Calculated properties

Q: What does HISS give for Te on O's site in beta-Ga2O3 (C2/m) (on the O site with 3 Ga neighbours at a mean 1.91 Å, net spin 0 μB at charge +2 and 1 μB at charge +1) (remark: a lower electronic state was found; one charge is never the lowest (negative U); one vibration describes it poorly; from an extrapolated curve; such barriers missed their lab check, and real ones can be far lower)?
A: The classical capture barrier from the configuration-coordinate curves (electron capture at charge +2) is 0.04 eV.

Task: estimate the DD-r2SCAN result for the boron-hydrogen pair (B(Si)–Hᵢ) in beta-N₄Si₃ (net spin 1 μB at charge -1 and 0 μB at charge -2, in a metastable form at charge -1) (remark: it has rearranged away from the named sites; one charge is never the lowest (negative U); the pair isn't bound at some charges; from an extrapolated curve; such barriers missed their lab check, and real ones can be far lower).
Answer: classical capture barrier from the configuration-coordinate curves (hole capture at charge -2) 1.06 eV

Task: estimate the HISS result for chlorine replacing carbon (Cl(C)) in 4H-CSi (on the hexagonal site of C, net spin 0 μB at charge +3 and 1 μB at charge +2, in a metastable form at charge +3) (remark: such barriers missed their lab check, and real ones can be far lower).
Answer: classical capture barrier from the configuration-coordinate curves (hole capture at charge +2) 1.01 eV and Marcus capture barrier (hole capture at charge +2) 1.04 eV

Q: What does HISS give for interstitial hydrogen (Hᵢ) in monoclinic HfO₂ (P2₁/c, no. 14) (net spin 0 μB at charge +1 and 1 μB at charge 0, in a metastable form at charge 0) (remark: one charge is never the lowest (negative U); from an extrapolated curve; such barriers missed their lab check, and real ones can be far lower)?
A: The classical capture barrier from the configuration-coordinate curves (electron capture at charge +1) is 0.09 eV and the Marcus capture barrier (electron capture at charge +1) is 0.11 eV.

Q: What does HSE06 give for the germanium-vacancy pair (Ge(C)–V(C)) in cubic diamond (C) (net spin 1 μB at charge +1 and 2 μB at charge 0) (remark: from an extrapolated curve; such barriers missed their lab check, and real ones can be far lower)?
A: The classical capture barrier from the configuration-coordinate curves (hole capture at charge 0) is 0.41 eV.

Q: What does DD-r2SCAN give for arsenic replacing nitrogen (As(N)) in wurtzite GaN (P6₃mc, no. 186) (net spin 1 μB at charge +1 and 0 μB at charge 0) (remark: from an extrapolated curve; such barriers missed their lab check, and real ones can be far lower)?
A: The classical capture barrier from the configuration-coordinate curves (hole capture at charge 0) is 0.03 eV.

Task: estimate the HSE06 result for Rh on Zn's site in wurtzite ZnO (P63mc) (net spin 1 μB at charge +2 and 2 μB at charge +1) (remark: such barriers missed their lab check, and real ones can be far lower).
Answer: classical capture barrier from the configuration-coordinate curves (electron capture at charge +2) 0.13 eV, Marcus capture barrier (electron capture at charge +2) 0.16 eV, classical capture barrier from the configuration-coordinate curves (hole capture at charge +1) 0.01 eV and Marcus capture barrier (hole capture at charge +1) 0.01 eV

Task: estimate the r²SCAN result for the beryllium-vacancy pair (Be(Al)–V(Al)) in wurtzite AlN (net spin 1 μB at charge -1 and 0 μB at charge -2) (remark: the spin is unsure; may be a broken-symmetry spin state; the pair isn't bound at some charges; from an extrapolated curve; such barriers missed their lab check, and real ones can be far lower).
Answer: classical capture barrier from the configuration-coordinate curves (hole capture at charge -2) 0.92 eV